Calculated properties

4H-SiC [P63mc], vanadium (V, which isn't a vacancy) on Si's site next to interstitial H, 4H polytype, charge -2, spin 1, on the quasi-cubic site of Si, about Cs symmetry, nucleus: H with 1 V at 1.70 Å and 3 Si at 1.86 to 1.87 Å, part of the defect, 1.7 Å from the atom with the most spin | DD-PBE0 on HSE06 geometries | ¹H isotropic hyperfine coupling constant -18.4 MHz | ¹H anisotropic hyperfine constant b (A∥ = a + 2b) 13.6 MHz | net spin within the atom's Voronoi cell 0.060 electrons